| Formula | Symmetry | System | Theory | Remark | Result | lab value |
|---|---|---|---|---|---|---|
| Zn$_5$C$_2$Te | P$\bar{6}$2m, #189 | - | PBE | - | lowest optical phonon at the zone centre (negative if imaginary) 37.35 cm⁻¹ | - |
| AlGaZnO$_4$ | R3m, #160 | uniaxial strain ε = -1.5% along [11$\bar{2}$0] | PBE | - | energy relative to the unstrained cell 1.031 meV/atom; uniaxial stress, positive in tension -1.974 GPa | - |
| RbLaBi | I4/mmm, #139 | - | MACE-MPA-0 (machine-learned potential) | - | shear modulus (Hill average) 11.57 GPa; Young's modulus (Hill average) 28.77 GPa; elastic constant C11 37.45 GPa; elastic constant C12 12.52 GPa; elastic constant C13 8.73 GPa; elastic constant C33 33.88 GPa | - |
| ilmenite ZnSnO$_3$ | - | - | PET-MAD-S 1.6 (machine-learned potential) | - | volume 11 Å³ per atom | - |
| Ga3PAs2 | P3m1 | -1.5% biaxial strain in the (0001) plane | GFN1-xTB (tight binding) | - | volume 23 Å³ per atom | - |
| vacancy-ordered double perovskite cesium chloroplatinate | - | +1.5% equibiaxial strain in (001), other strain components zero | CHGNet 0.3.0 (machine-learned potential) | - | energy relative to the unstrained cell 1.063 meV/atom; mean in-plane stress, positive in tension 0.305 GPa | - |
| Al$_4$PN$_2$Sb | Pmm2, #25 | - | PET-OMat-S (machine-learned potential) | - | bulk modulus 104 GPa | - |
| HfPtS$_4$ | - | 2D sheet | HSE03 | - | theoretical band gap 1.5 eV | - |
| EuOs$_4$Sb$_{12}$ | Im$\bar{3}$, #204 | uniaxial strain ε = +3% along [111] | r2SCAN | - | largest spin moment on one atom 6.874 μB | - |
| ordered Mg$_{0.25}$Cd$_{0.375}$Zn$_{0.375}$O | P3m1, #156 | uniaxial strain ε = -2.4% along [0001] | PBEsol | - | energy relative to the unstrained cell 2.624 meV/atom; uniaxial stress, positive in tension -2.393 GPa | - |
| HfZr$_2$Se$_6$ | Immm, #71 | - | PBEsol | doubtful | density of states within about 0.2 eV of the Fermi level 0.393 states/eV per atom | - |
| TaRh$_3$ | Pm$\bar{3}$m, #221 | cell parameters taken from TaCo$_3$ | PBE | - | theoretical band gap 0.0 eV | - |
| wurtzite ZnS | P63mc | +2% biaxial strain in the (0001) plane, other dimensions held | PBE | - | mean distance to the nearest neighbour 2.383 Å; shortest distance from S to its first shell of neighbours 2.383 Å; longest distance from S to its first shell of neighbours 2.393 Å | - |
| ScAlP2 | R-3m | - | PET-OMAD-S (machine-learned potential) | without LO-TO splitting | highest zone-center phonon frequency 322 cm⁻¹ | - |
| α-Al$_2$S$_3$ | P6$_1$, #169 | ε$_{biax}$ = +2% in the (0001) plane | PBE | - | lattice constant a 6.758 Å; lattice constant c 17.11 Å; density 2.211 g/cm³; mean distance to the nearest neighbour 2.273 Å; shortest distance from S to its first shell of neighbours 2.251 Å; longest distance from S to its first shell of neighbours 2.477 Å | unstrained Al2S3 (P61): a = 6.423, c = 17.83 Å (single crystal, X-ray diffraction), density = 2.32 g/cm³ (single crystal) |
| Nb$_2$MoVO$_8$ | Pm, #6 | uniaxial strain ε = -2% along [100] | MACE-MPA-0 (machine-learned potential) | doubtful: it relaxed to a cell whose proportions differ from the given one's by over 8% | volume 12 Å³ per atom | - |
| TaWSi$_4$ | Cmmm, #65 | - | PET-MAD-S 1.6 (machine-learned potential) | - | lowest optical phonon at the zone centre (negative if imaginary) 163.6 cm⁻¹ | - |
| B$_6$NP$_3$Sb$_2$ | P3m1, #156 | - | MACE-MPA-0 (machine-learned potential) | - | formation energy 0.2 eV per atom | - |
| Si$_4$C$_3$Ge | Pmm2, #25 | - | rev-vdW-DF2 | - | lattice constant a 2.834 Å; lattice constant b 3.037 Å; lattice constant c 12.84 Å; density 3.321 g/cm³; mean distance to the nearest neighbour 1.972 Å | - |
| SnSSe | - | 2D sheet, strained +3% along both in-plane axes | HSE06 | doubtful | electron affinity 5.3 eV | - |
| Cr$_3$Mn$_3$Zn$_2$C$_2$ | P$\bar{4}$m2, #115 | ε$_{biax}$ = -0.75% in the (110) plane | SevenNet-0 (machine-learned potential) | - | energy relative to the unstrained cell 0.815 meV/atom; mean in-plane stress, positive in tension -1.516 GPa | - |
| AgCuAl$_6$ | P$\bar{6}$m2, #187 | at p = 2.5 GPa | WC | - | density of states within about 0.2 eV of the Fermi level 0.411 states/eV per atom | - |
| Ti$_4$Pt$_3$PdSi$_8$ | Pm, #6 | - | PBE | - | density of states within about 0.4 eV of the Fermi level 0.572 states/eV per atom | - |
| Mn$_3$GaN | P4/mmm, #123 | (001) in-plane biaxial strain of +3%, no out-of-plane cell relaxation | PBEsol | not the ground state | net magnetic moment 0.0 μB per atom | - |
| Fe$_2$CoNiB$_2$ | Fmm2, #42 | (001) in-plane biaxial strain of +2.25%, no out-of-plane cell relaxation | revPBE | - | density of states within about 0.2 eV of the Fermi level 0.910 states/eV per atom; spin polarisation near the Fermi level -40.80 %; largest spin moment on one atom 1.960 μB | - |
| hcp Sc | P6$_3$/mmc, #194 | - | vdW-DF2 | - | lowest optical phonon at the zone centre (negative if imaginary) 127.1 cm⁻¹ | - |
| RhNi$_2$Zn$_2$C$_2$ | Pbam, #55 | - | PBE | - | lattice constant a 6.787 Å; lattice constant b 8.711 Å; lattice constant c 2.820 Å | - |
| BaSrNBr | R3m, #160 | - | PET-MAD-S 1.6 (machine-learned potential) | - | elastic constant C44 24.90 GPa; Poisson's ratio (Hill average) 0.261; longitudinal speed of sound in a polycrystal 3.921 km/s; transverse speed of sound in a polycrystal 2.229 km/s; elastic Debye temperature 246.1 K | - |
| L12 MgAg3 | Pm-3m | - | PBEsol | without LO-TO splitting | highest zone-center phonon frequency 227 cm⁻¹ | - |
| FeCoNi$_6$ | P4/mmm, #123 | - | PET-OMat-S (machine-learned potential) | - | elastic constant C44 130.2 GPa; Poisson's ratio (Hill average) 0.273; longitudinal speed of sound in a polycrystal 5.796 km/s; transverse speed of sound in a polycrystal 3.240 km/s; elastic Debye temperature 484.3 K | - |
| Ba$_2$BiVO$_6$ | I4/m, #87 | - | PBEsol | - | volume 15 Å³ per atom | - |
| Ta$_5$Nb$_2$Ru$_7$ | P4/mmm, #123 | (001) in-plane biaxial strain of +4.5%, no out-of-plane cell relaxation | PBEsol | doubtful | energy relative to the unstrained cell 94.31 meV/atom | - |